Simulation summary

We ran DFT-HSE06 on an Al-on-Mg substitution complexed with a Ti-on-Mg substitution (Al_Mg–Ti_Mg) in B1 magnesia (charge 0, spin 3/2, about C2v symmetry, nucleus: Mg with 6 O at 2.09 to 2.33 Å, 2.95 Å from the atom with the most spin, mean of 2 alike) (remark: the isotropic part lacks core polarization) and found that its principal value of A(²⁵Mg) with the lowest magnitude is -1.69 MHz, its magnesium-25 hyperfine interaction along the principal axis of second-strongest coupling is -1.72 MHz and its ²⁵Mg principal hyperfine coupling constant of largest magnitude is -2.56 MHz.